PET-OMAD-S (machine-learned potential) run on Hg5SSe4 (R3m, rhombohedral) finished: bulk modulus = 51 GPa
HISS run on magnesium metaniobate (MgNb2O6) (Amm2, orthorhombic) finished: bulk modulus = 63 GPa
MACE-MPA-0 (machine-learned potential) run on intermetallic Co5PtCu6 (P-62m, hexagonal) finished: bulk modulus = 176 GPa
GGA-PBEsol run on MgCd2C3N6 (C2/m) finished: bulk modulus = 99 GPa
GGA-PBEsol run on WSe3 (Im-3) finished: bulk modulus = 90 GPa
GGA-PBEsol run on intermetallic ZnLa2 (Cmcm, orthorhombic) finished: bulk modulus = 40 GPa
HSE run on Sc2TiS4 (scandium titanium sulfide) (Cmmm, orthorhombic) finished: bulk modulus = 82 GPa
PET-OMat-S+D3(BJ) (machine-learned potential) run on ZnIn2SnO6 (zinc indium tin oxide) (R-3, rhombohedral) finished: bulk modulus = 133 GPa